* ScInAlN3 (No. 156), P3m1 atomic arrangement with 25% mixed pairs: GGA-PBEsol calculated band gap 1.22 eV
* Ba4Ti3O10 (No. 64), -2.4% [010] uniaxial strain: GGA-PBEsol average electron effective mass 0.62 m0
* Cu2ZnSnO4 (No. 99), pressure: 1 GPa: r²SCAN+D3(BJ) calculated band gap 0.00 eV
* cubic perovskite lead(II) titanate, starting from the Pm-3m structure: GGA-PBEsol lowest Γ-point phonon frequency excluding acoustic modes (imaginary reported as negative) -147.9 1/cm, mean electronic dielectric constant ε_∞ 8.636 [measured: PbTiO3 (P4mm): electronic permittivity 6.25]